Computed values

Crystal  Symmetry  System  Functional  Remark  Electron affinity (EA) [eV]
BaThSb2  R-3m  (11-20) surface, 9.2 Å film  r²SCAN  -  3.01
AsP  P2/m  isolated sheet, layer count 1  r²SCAN+D3(BJ)  -  3.95
KNaZnSe2  C2/c  (001) surface, 10.8 Å film  HSE12s  -  2.36
Ga5PAs3Sb(11-20) surface  R3m  thickness t = 8.1 Å  HISS  -  3.79
stannite CdAg2GeSe4(100) surface  I-42m  thickness t = 8.8 Å  r²SCAN  -  5.04
InScN2(100) surface  Pmma  thickness t = 11.3 Å  r²SCAN  -  3.80
YHSe2  P21/m  isolated sheet, layer count 1  r²SCAN+D3(BJ)  -  4.09
CaSrNI(11-20) surface  R-3m  thickness t = 3.9 Å  r²SCAN  -  1.60
TiRb2Br4I2(110) surface  C2/m  thickness t = 12.4 Å  HSE  -  4.15
Li2SiO3(110) surface  Cmc21  thickness t = 14.0 Å  GGA-PBEsol  -  1.47
In3Al2N4As  R3m  (11-20) surface, 3.5 Å film  GGA-PBEsol  -  4.00
AcHO2  P21/m  (100) surface, 4.3 Å film  r²SCAN+D3(BJ)-ATM  -  1.19
ZnCd4S4Te(010) surface  Imm2  thickness t = 8.3 Å  r²SCAN+rVV10  -  4.05
Na2RbH3(010) surface  Immm  thickness t = 9.5 Å  HSE  -  0.72
Pd2Te2SeS(100) surface  P21  thickness t = 6.1 Å  HSE  doubtful: this k-mesh is coarse for a metal  4.35
HgGaTeI  -  sheet  HLE16  doubtful  4.99
HgCaO2(11-20) surface  P63/mmc  thickness t = 8.9 Å  HISS  -  1.78
RhTeBr  P3m1  isolated sheet, layer count 1  r²SCAN  doubtful  3.91
CdGeN2  I-42d  (110) surface, 5.2 Å film  GGA-PBEsol  -  4.53
SnPb4Se2Te3(010) surface  Imm2  thickness t = 12.6 Å  DFT-LDA  doubtful: the k-points may have missed a band edge, or a crossing of bands  3.80
TeO2(100) surface  Ima2  thickness t = 10.4 Å  r²SCAN  doubtful: the cells may differ in a second way, such as a distortion that only some of them made, so their differences needn't come from the stated change  4.16
Cd2Hg2ZnS5  Cm  (010) surface, 6.1 Å film  GGA-PBEsol  -  4.33
RhKF6(11-20) surface  R-3  thickness t = 11.2 Å  HSE12s  -  8.25
CoSeBr  C2/m  sheet, 2 layers  HISS  -  4.33
NbRbFr2Te4(100) surface  I-42m  thickness t = 9.2 Å  HSEsol  doubtful: the cells may differ in a second way, such as a distortion that only some of them made, so their differences needn't come from the stated change  3.31
Al3B2P4As  Cm  (010) surface, 3.6 Å film  GGA-PBEsol  -  4.00
InAl4As2Sb3  Cm  (010) surface, 8.5 Å film  DFT-LDA  -  4.20
Ba2Zn2SiSn(11-20) surface  P-6m2  thickness t = 9.0 Å  r²SCAN+SOC  -  2.91
HfLa2CaO6(010) surface  P21/c  thickness t = 9.0 Å  BEEF-vdW  -  2.70
SbAsO3  -  isolated sheet  DFT-LDA  -  2.08
AgBaSbSe3(010) surface  P21/m  thickness t = 6.3 Å  GGA-PBEsol  -  3.64
AsP5  -  isolated sheet  GGA-PBEsol  doubtful  4.19